{"formula": "amorphous In-Ga-Zn oxide (In:Ga:Zn = 2:1:2)", "case": "O atom (neighbours Zn at 2.01 Å (which has 4 O), In at 2.13 Å (4 O), In at 2.17 Å (5 O), Zn at 2.24 Å (5 O); 3.65 Å from the defect) at an O vacancy (charge +1; the missing O was bonded to 3 In; nearest metals In at 2.1 Å, In at 2.2 Å, In at 2.6 Å, In at 3.3 Å and Zn at 3.5 Å)", "xc": "HSE06 on r²SCAN geometries", "remark": "not checked against measurements; a learned potential made the glass; this form is never the stable one in HSE06", "A_iso(¹⁷O) [MHz]": -32.5, "¹⁷O hyperfine principal value (smallest in magnitude) [MHz]": -22.0, "principal ¹⁷O hyperfine coupling constant of intermediate magnitude [MHz]": -22.1, "largest-magnitude principal value of the ¹⁷O hyperfine tensor [MHz]": -53.3}
{"formula": "interstitial H near the a-Al2O3/a-In3GaZn2O8 interface", "case": "0.2 Å from interface 2 in a-Al2O3, bonded to 1 O for q = +1 and to 1 Ga for q = -1", "xc": "HSE06", "remark": "one site in one model; a metastable level; the H stays a proton, with its electrons on the stack's own atoms; this method missed its lab check", "Et − Ev (0/-1), a-In3GaZn2O8 [eV]": 2.26, "E_CBM(a-In3GaZn2O8) − ε(0/-1) [eV]": 0.00, "Et − Ev (0/-1), a-Al2O3 [eV]": 2.76, "E_CBM(a-Al2O3) − ε(0/-1) [eV]": 2.67}
{"formula": "pyridine adsorbed on bare NiSi(010), in the setting Pnma, whose b is the shortest axis", "case": "molecular adsorption, coverage 0.89 nm⁻²", "xc": "vdW-DF2", "remark": "the thin slab distorts; the surface is metastable, as it has a lower form", "shortest N-Si bond length between adsorbate and surface [Å]": 1.82}
{"formula": "Si-O bond-breaking step in wet etching of low-k SiCOH (modeled by the Si(CH3)3-OSiH3 cluster) by HCl in water", "case": "explicit solvation by 3 extra waters, 1 molar etchant in preassociated form, direct channel, not via an adduct", "xc": "ωB97M-V/SMD//B3LYP-D4", "remark": "this method missed its lab check", "electronic energy change on forming the reactant complex from the isolated reactants [kJ/mol]": -30.1, "electronic energy of the transition state relative to the separated reactants (Si-Cl forms, Si-O breaks and 2 H transfers) [kJ/mol]": 35.0, "electronic energy of the product complex relative to the isolated reactants [kJ/mol]": -1.7}
{"formula": "amorphous InGaZnO_x (In/Ga/Zn molar ratio 1/2/1)", "case": "O atom (bonded to 3 Ga; 3.98 Å from the defect) at an O vacancy holding two H (charge +2; as one H on metal and a hydroxyl; the missing O was bonded to 1 Ga and 3 Zn; nearest metals Zn at 1.8 Å, Zn at 1.9 Å, Zn at 2.1 Å, Ga at 2.4 Å and In at 3.4 Å)", "xc": "HSE06 on r²SCAN geometries", "remark": "such values missed their lab check; a learned potential made the glass", "¹⁷O quadrupolar coupling constant C_Q [MHz]": 5.99}
{"formula": "bare tungsten(110)", "case": "tetrakis(dimethylamido)hafnium adsorbed on a full inhibitor layer of 3-hexyne (bound by hexyne → C6H9* + ½ H2; 3.4 per nm²), 1.48 nm² periodic slab, gas held at 10 Pa", "xc": "transition-state theory on optB88-vdW//r²SCAN+rVV10", "remark": "not checked against measurements; with estimated vibrations", "base-10 logarithm of the equilibrium fractional coverage of the intact adsorbate at 250 °C, without reactions": -7.3}
{"formula": "clean CoSi2(111) with the surface stacking sequence Si/Co/Si", "case": "surface Si atom (bonded to 3 Co and 3 Si, and to O of the adsorbate; 0.1 Å above the adsorbate-free surface's top heavy atom; one of 2 alike) beside intact adsorbed O2, at a coverage of 0.91/nm²", "xc": "PBEsol ΔSCF on r²SCAN+rVV10 geometries", "remark": "its lab check passed, but had no case like this; at best metastable, as a reacted form is lower; a bond of the surface opens", "silicon 2p3/2 electron binding energy below the Fermi level after calibration against a single experimental peak [eV]": 99.52, "Si 2p3/2 binding energy shift relative to the substrate peak [eV]": -0.06}
{"formula": "a-Ta2O5 slab with 4.7 surface OH per nm²", "case": "reaction Ru(tmm)(CO)3 → Ru(tmm)(CO)2* + CO (Ru(tmm)(CO)3 = tricarbonyl(trimethylenemethane)ruthenium) at a full inhibitor layer of aniline (bound by aniline + OH* → C6H6N* + H2O; 3.9 per nm²), less one molecule per cell,, 1.27 nm² periodic slab, gas held at 10 Pa", "xc": "transition-state theory on HSE06-D3(BJ)//r²SCAN+rVV10", "remark": "not checked against measurements; one patch of a glass that a learned potential made; the slab has a lower form; with estimated vibrations", "log10 of the rate constant from the adsorbed state in s⁻¹ at 250 °C": -6.7}
{"formula": "4H-silicon carbide", "case": "C self-interstitial next to the C self-interstitial, 4H polytype, charge +2, on the C site with 4 Si at 1.88 to 1.90 Å and the C site with 4 Si at 1.89 Å, atom: C with 2 C at 1.29 to 1.41 Å and 2 Si at 1.89 to 1.98 Å, part of the defect", "xc": "HSE06 ΔSCF on r²SCAN geometries", "remark": "such values missed their lab check", "C 1s BE shift referenced to the mean over C sites in the pristine host [eV]": 2.72}
{"formula": "CH3C(O)2CHC(CH2)O on Rh(211)", "xc": "optB88-vdW//rev-vdW-DF2", "remark": "the same calculation in rev-vdW-DF2 missed its lab check", "formation energy (gas-phase references: CH4, H2O, H2) [eV]": 4.48}
{"formula": "amorphous InGaZnO_x (In/Ga/Zn molar ratio 1/1/2)", "case": "O atom (bonded to 1 In and 2 Zn; to 1 In and 3 Zn without the defect; 3.14 Å from the defect) at an O vacancy holding one H (charge +1; as H on metal; the missing O was bonded to 2 In and 2 Zn; nearest metals Zn at 1.8 Å, In at 2.1 Å, In at 2.3 Å, Zn at 2.5 Å and In at 3.1 Å)", "xc": "r2SCAN", "remark": "such values missed their lab check; a learned potential made the glass", "¹⁷O quadrupolar coupling constant C_Q [MHz]": 5.72, "electric-field-gradient (EFG) asymmetry η": 0.34}
{"formula": "pair of neutral H and Lu atoms in vacuum", "case": "lowest electronic state found, interaction energy divided by the bare nuclear Coulomb repulsion", "xc": "scalar-relativistic r²SCAN", "remark": "not checked against measurements", "screening function Φ(R = 1.3 Å)": 0.000203, "screening function Φ(R = 1.4 Å)": -0.00155, "screening function Φ(R = 1.5 Å)": -0.00292}
{"formula": "thermal atomic layer deposition of RuAl from sequential pulses of RuCl4, Al(N(CH3)2)3 and H2 on the Al-terminated RuAl(100) surface", "case": "doses: 10 Pa for 2 s then 100 Pa for 10 s then 100 Pa for 10 s, with 5 s purges", "xc": "a mean-field microkinetic model on RPBE//rev-vdW-DF2 (worse than guessing on published processes)", "remark": "this model missed its lab check; growth from the precursor alone may be false; self-limited growth, off the film's composition", "net Al gain per ALD cycle at a substrate temperature of 200 °C [atoms/nm²]": 0.39, "net Ru gain per ALD cycle at a substrate temperature of 200 °C [atoms/nm²]": 2.2}
{"formula": "dissociation of MoHF5 into MoF5 and H in the gas phase", "xc": "r²SCAN-D4//ωB97X-D3(BJ)", "remark": "not checked against measurements", "D_0 [eV]": 1.39}
{"formula": "molybdenite (molybdenum(IV) sulfide)", "sg": "P63/mmc", "case": "Cr interstitial defect", "xc": "r²SCAN+rVV10", "remark": "a lower state may be missing", "number of singly occupied orbitals in the +2 charge state": 4, "number of singly occupied orbitals in the +1 charge state": 5, "m_loc(Cr), q = +2, PAW-sphere projection [Bohr magnetons]": 3.25, "m_loc(Cr), q = +1, PAW-sphere projection [Bohr magnetons]": 3.56}
{"formula": "Zr(NMe2)4 adsorbed on bare Ta(110)", "case": "molecular adsorption, coverage 0.81 nm⁻²", "xc": "vdW-DF2", "shortest N-Ta bond length between adsorbate and surface [Å]": 2.33}
{"formula": "hydrogenated amorphous carbon (a-C:H) with 36% H (modelled as C96H54)", "case": "one He atom", "xc": "transition-state theory on r²SCAN+rVV10", "remark": "not checked against measurements; the glass is a bond-switching model; uncertain by an order of magnitude or more; a real film may be far more permeable", "log10 of the permeation coefficient in mol/(m·s·Pa) (low-pressure limit, 25 °C, median of 5 cells)": -21.6, "log10 of the permeation coefficient in mol/(m·s·Pa) (low-pressure limit, 200 °C, median of 5 cells)": -18.5, "log10 of the permeation coefficient in mol/(m·s·Pa) (low-pressure limit, 400 °C, median of 5 cells)": -17.0}
{"formula": "Mo3Al", "sg": "Pm-3n", "case": "interstitial F", "xc": "PBEsol", "remark": "not checked against measurements", "formation energy relative to the most stable F site in the extreme Mo-rich limit, where a native defect has zero formation energy [eV]": 0.48, "formation energy relative to the most stable F site in the extreme Al-rich limit, where a native defect has zero formation energy [eV]": 0.24, "defect formation energy relative to the lowest-energy F site, with chemical potentials halfway between their extremes [eV]": 0.00}
{"formula": "In-Zn-O in the amorphous phase (In:Zn at. ratio 1:5)", "case": "Zn atom (neighbours O at 1.90, 1.95 and 2.09 Å; nearest metal Zn at 2.66 Å; 1.29 Å from the defect) with the most spin in its sphere at an O vacancy (charge +1; the missing O was bonded to 1 In and 3 Zn; nearest metals Zn at 1.3 Å, Zn at 1.7 Å, Zn at 2.3 Å, In at 2.6 Å and Zn at 3.3 Å)", "xc": "r2SCAN", "remark": "a learned potential made the glass; it may ionize in a larger cell; this form is never the stable one in HSE06", "s-projected atomic spin population (PAW sphere) [electrons]": 0.056, "on-site p spin magnetisation within the PAW radius [electrons]": 0.050, "d-projected spin population within the atomic PAW sphere [electrons]": 0.006}
{"formula": "In-Ga-O in the amorphous phase (In:Ga at. ratio 1:1)", "case": "Ga atom (bonded to 5 O at 1.83 to 2.18 Å), quenched structure 3, no defects", "xc": "r²SCAN with semicore states", "remark": "such values missed their lab check; a learned potential made the glass", "nuclear quadrupole coupling constant C_Q of ⁷¹Ga [MHz]": 16.9}
{"formula": "clean (100) surface of TiN", "case": "inhibitor layer of methanesulfonic acid (bound by MeSO3H → CH3SO3* + ½ H2), lateral cell area: 1.78 nm²", "xc": "RPBE//r²SCAN+rVV10", "remark": "r2SCAN+rVV10 missed its lab check on layers' densities and losses", "θ_sat, until sites run out or further molecules gain over 2.0 eV less than the first [molecules per nm²]": 5.6}
{"formula": "the reaction MoO2(acac)2(g) + 2 SiH4(g) → Mo(s) + 2 Hacac(g) + 2 SiO(g) + 3 H2(g)", "case": "Hacac: acetylacetone (enol), acac: acetylacetonate", "xc": "RPBE//rev-vdW-DF2", "remark": "this method missed its lab check, putting depositions too far uphill", "ΔE_elec of reaction [eV]": 2.68, "reaction free energy ΔG(T = 200 °C, pi = 1 bar for each gas) [eV]": -0.11, "reaction free energy ΔG(T = 300 °C, pi = 1 bar for each gas) [eV]": -0.67, "reaction free energy ΔG(T = 400 °C, pi = 1 bar for each gas) [eV]": -1.23}
{"formula": "gaseous SeO(OH)2", "case": "name: dihydroxooxoselenium", "xc": "ωB97M-V without VV10//ωB97X-D3(BJ)", "remark": "not checked against measurements", "electronic contribution to the mean static polarizability [Å³]": 6.01}
{"formula": "pristine TiN(100) against an amorphous SiO2 surface carrying 4.1 OH groups per nm²", "case": "initial uptake of MoOCl4 with no inhibitor, precursor pressure of 10 Pa", "xc": "transition-state theory on optB88-vdW//r²SCAN+rVV10 (no better than guessing on published processes)", "remark": "r2SCAN+rVV10 missed its lab check on sticking probabilities; first steps on ideal surfaces, not a film's selectivity; one patch of a glass that a learned potential made; the slab has a lower form; this approach missed its lab check on selectivity; uptake on TiN(100) may be too high", "log₁₀ of the uptake selectivity ratio, TiN(100) over SiO2, at 250 °C": 1.1, "log₁₀ of the uptake selectivity ratio, TiN(100) over SiO2, at 400 °C": 1.9, "log₁₀ of the uptake selectivity ratio, TiN(100) over SiO2, at 550 °C": 2.4}
{"formula": "bare cobalt(0001)", "case": "reaction Ru(tmm)(CO)3 → C7H5O3Ru* + H* (by C-H scission; Ru(tmm)(CO)3 = tricarbonyl(trimethylenemethane)ruthenium) at a full inhibitor layer of (dimethylamino)trimethylsilane (bound by SiMe3(NMe2) → SiC5H14N* + ½ H2; 2.0 per nm²), less one molecule per cell,, lateral cell area: 1.47 nm²", "xc": "rev-vdW-DF2//r²SCAN+rVV10", "remark": "not checked against measurements; an unconfirmed saddle", "ΔETS (vs. separated reactants) [eV]": -2.24, "ETS − EIS, with the adsorbed state as initial state (IS) [eV]": 0.60, "transition-state destabilization by the inhibitor (positive if raised), inhibited minus uninhibited surface at their respective best sites [eV]": -0.06}
{"formula": "WF6/β-Ga2O3(010) adsorption system, bare surface", "case": "molecular adsorption, coverage 0.73 nm⁻²", "xc": "r²SCAN+rVV10", "remark": "not checked against measurements; the surface is metastable, as it has a lower form; at best metastable, as a reacted form is lower in r2SCAN+rVV10; a bond of the surface opens", "ΔE_ads (negative means binding) [eV]": -2.76}
{"formula": "the reaction CH2NC(CH3)NC* + O* → CHNC(CH3)NC* + OH* on Ir(111)", "xc": "optB88-vdW//rev-vdW-DF2", "remark": "not checked against measurements", "reaction energy with each species adsorbed separately [eV]": 0.15}
{"formula": "surface decomposition of SiHF3* to SiF3* + H* on the Si termination of TiSi2(111) in the C54 phase", "xc": "r²SCAN+rVV10//rev-vdW-DF2", "remark": "not checked against measurements; a pose with a barely broken bond is lower", "reaction energy with each species adsorbed separately [eV]": -0.55}
{"formula": "Si(110) slab with every first-layer Si singly terminated by H", "case": "Cl atom (in Cl2HMoO2; bonded to Mo; one of 2 alike) of reacted MoO2Cl2 (turned into Cl2HMoO2 (with H from the slab, on Si)), at a coverage of 0.80/nm²", "xc": "PBEsol ΔSCF on r²SCAN+rVV10 geometries", "remark": "its lab check passed, but had no case like this; other products may be lower; less sure, as electrons probably drifted into a level that the hole pulls down; a charge-transfer final state, so the main line may lie higher", "Cl 2p3/2 core-level binding energy (CLBE, from the surface's pre-adsorption vacuum level, aligned to one measured peak) [eV]": 203.29}
{"formula": "amorphous Ga-Zn oxide (Ga:Zn = 1:1)", "case": "H atom (neighbours Zn at 1.58 Å (which has 3 O), Zn at 1.71 Å (4 O); nearest O at 2.51 and 2.73 Å) at an O vacancy holding one H (charge 0; as H on metal; the missing O was bonded to 1 Ga and 2 Zn; nearest metals Zn at 1.5 Å, Zn at 2.1 Å, Ga at 2.7 Å, Ga at 3.0 Å and Ga at 3.4 Å)", "xc": "r2SCAN", "remark": "not checked against measurements; a learned potential made the glass; this form is never the stable one in HSE06", "isotropic hyperfine coupling a_iso(¹H) [MHz]": 11.5, "smallest-magnitude principal value of the ¹H hyperfine tensor [MHz]": 10.3, "principal value of A(¹H) with the second-largest magnitude [MHz]": 10.8, "principal hyperfine parameter Aii of ¹H (largest in magnitude) [MHz]": 13.3}
{"formula": "gaseous InCl2(NH3)", "case": "name: amminedichloroindium", "xc": "ωB97X-D3(BJ)", "Hirshfeld charge on In [e]": 0.40, "Hirshfeld net atomic charge on each chlorine [e]": -0.32, "net charge on the ammine ligand from Hirshfeld population analysis [e]": 0.25, "unpaired spin population on indium from Hirshfeld analysis": 0.71, "unpaired spin population on each chlorine from Hirshfeld analysis": 0.12, "Hirshfeld spin population of the ammine ligand": 0.05}
{"formula": "In-Ga-O in the amorphous phase (In:Ga at. ratio 3:1)", "case": "O atom (bonded to 3 In and 1 Ga; 2.93 Å from the defect) at an O vacancy holding one H (charge +1; as H on metal; the missing O was bonded to 2 In and 1 Ga; nearest metals Ga at 1.8 Å, In at 2.6 Å, In at 2.6 Å, Ga at 2.9 Å and In at 3.6 Å)", "xc": "LAK on r²SCAN geometries", "remark": "such values missed their lab check; a learned potential made the glass", "¹⁷O quadrupolar coupling constant C_Q [MHz]": 4.53}